Ti₄N₅ in I4/m, #87, double counting: following, bands: pbesol, kelvin: 600, wavelength: 5000
functional: PBEsol+DMFT at 600 K with no U on the anions
band gap in the paramagnetic state (DMFT optics): 0.0 eV
DMFT-calculated reflectivity R at λ = 5000 nm: 91 %
α_DMFT(λ = 5000 nm): 31.0 per μm
DMFT optical spectral weight below 0.5 eV relative to band theory: 92 %
solar absorptance α_s of the smooth metallic surface (DMFT): 61.5 %
visible light transmittance of a 10 nm metal film (DMFT): 38 %

Mn₂Fe₅Al in P4/mmm, #123, double counting: fixed, bands: r2scan, kelvin: 600, wavelength: 5000
functional: r2SCAN+DMFT at 600 K with a fixed double counting
band gap in the paramagnetic state (DMFT optics): 0.0 eV
DMFT-calculated reflectivity R at λ = 5000 nm: 87 %
α_DMFT(λ = 5000 nm): 34.2 per μm
DMFT optical spectral weight below 0.5 eV relative to band theory: 67 %
DMFT solar absorptance of a flat surface: 30.1 %
visible light transmittance of a 10 nm metal film (DMFT): 18 %

ScTi₄N₅ in C2/m, #12, double counting: following, bands: r2scan, kelvin: 600, wavelength: 5000
functional: r2SCAN+DMFT at 600 K with no U on the anions
band gap in the paramagnetic state (DMFT optics): 0.0 eV
DMFT-calculated reflectivity R at λ = 5000 nm: 94 %
α_DMFT(λ = 5000 nm): 54.4 per μm
DMFT optical spectral weight below 0.5 eV relative to band theory: 96 %
DMFT solar absorptance of a flat surface: 33.5 %
visible light transmittance of a 10 nm metal film (DMFT): 73 %

CaNbN₂ in R3̄m, #166, double counting: following, bands: r2scan, kelvin: 600, wavelength: 633
functional: r2SCAN+DMFT at 600 K with a U on the anions
band gap in the paramagnetic state (DMFT optics): 0.0 eV
DMFT-calculated reflectivity R at λ = 633 nm: 23 %
α_DMFT(λ = 633 nm): 13.8 per μm
DMFT optical spectral weight below 0.5 eV relative to band theory: 92 %
solar absorptance α_s of the smooth metallic surface (DMFT): 57 %
visible light transmittance of a 10 nm metal film (DMFT): 79.5 %

Co₄Ga₃Ge in Im3̄m, #229, double counting: fixed, bands: r2scan, kelvin: 600, wavelength: 5000
functional: r2SCAN+DMFT at 600 K with a fixed double counting
band gap in the paramagnetic state (DMFT optics): 0.0 eV
DMFT-calculated reflectivity R at λ = 5000 nm: 91 %

LuMnSi in Pnma, #62, double counting: fixed, kelvin: 600, wavelength: 633
functional: r2SCAN+DMFT at 600 K with a fixed double counting
band gap in the paramagnetic state (DMFT optics): 0.0 eV
DMFT-calculated reflectivity R at λ = 633 nm: 47 %
α_DMFT(λ = 633 nm): 51.0 per μm
DMFT optical spectral weight below 0.5 eV relative to band theory: 92 %
solar absorptance α_s of the smooth metallic surface (DMFT): 49 %
visible light transmittance of a 10 nm metal film (DMFT): 30 %

MnFe3Si4 in R3, double counting: fixed, bands: pbesol, kelvin: 600, wavelength: 5000
functional: PBEsol+DMFT at 600 K with a fixed double counting
band gap in the paramagnetic state (DMFT optics): 0.0 eV
DMFT-calculated reflectivity R at λ = 5000 nm: 77 %
α_DMFT(λ = 5000 nm): 18.8 per μm
DMFT optical spectral weight below 0.5 eV relative to band theory: 113 %
solar absorptance α_s of the smooth metallic surface (DMFT): 52.7 %
visible light transmittance of a 10 nm metal film (DMFT): 30 %

VCo in Pm3̄m, #221, u: 0.0, j: 0.0, double counting: fixed, kelvin: 600, wavelength: 248
functional: r2SCAN+DMFT at 600 K with U = 0 eV, J = 0 eV and a fixed double counting
band gap in the paramagnetic state (DMFT optics): 0.0 eV
DMFT-calculated reflectivity R at λ = 248 nm: 68 %
α_DMFT(λ = 248 nm): 163.5 per μm
DMFT optical spectral weight below 0.5 eV relative to band theory: 100 %
solar absorptance α_s of the smooth metallic surface (DMFT): 37 %
visible light transmittance of a 10 nm metal film (DMFT): 12 %

ScTi₄N₆ in C2/m, #12, double counting: following, bands: r2scan, kelvin: 600, wavelength: 5000
functional: r2SCAN+DMFT at 600 K with no U on the anions
band gap in the paramagnetic state (DMFT optics): 0.0 eV
DMFT-calculated reflectivity R at λ = 5000 nm: 92 %
α_DMFT(λ = 5000 nm): 32.9 per μm
DMFT optical spectral weight below 0.5 eV relative to band theory: 93 %
DMFT solar absorptance of a flat surface: 64.7 %
visible light transmittance of a 10 nm metal film (DMFT): 47 %

CoP2O7 in P21/c, double counting: following, bands: pbesol, kelvin: 600, wavelength: 633
functional: PBEsol+DMFT at 600 K with a U on the anions
band gap in the paramagnetic state (DMFT optics): 0.3 eV
DMFT-calculated reflectivity R at λ = 633 nm: 17 %
α_DMFT(λ = 633 nm): 8.7 per μm
threshold energy hν for an absorption coefficient of 5 per μm (insulator, DMFT): 1.8 eV
DMFT solar absorptance of an insulating film 200 nm thick: 59 %

Mn₃Fe₂Si₃ in Pn3̄m, #224, double counting: fixed, bands: r2scan, kelvin: 600, wavelength: 5000
functional: r2SCAN+DMFT at 600 K with a fixed double counting
band gap in the paramagnetic state (DMFT optics): 0.0 eV
DMFT-calculated reflectivity R at λ = 5000 nm: 78 %
α_DMFT(λ = 5000 nm): 18.8 per μm
DMFT optical spectral weight below 0.5 eV relative to band theory: 90 %
DMFT solar absorptance of a flat surface: 42.9 %
visible light transmittance of a 10 nm metal film (DMFT): 19 %

MnFeGa in P4/nmm, #129, double counting: fixed, bands: r2scan, kelvin: 600, wavelength: 5000
functional: r2SCAN+DMFT at 600 K with a fixed double counting
band gap in the paramagnetic state (DMFT optics): 0.0 eV
DMFT-calculated reflectivity R at λ = 5000 nm: 81 %
α_DMFT(λ = 5000 nm): 23.8 per μm
DMFT optical spectral weight below 0.5 eV relative to band theory: 93 %
DMFT solar absorptance of a flat surface: 42.6 %
visible light transmittance of a 10 nm metal film (DMFT): 23 %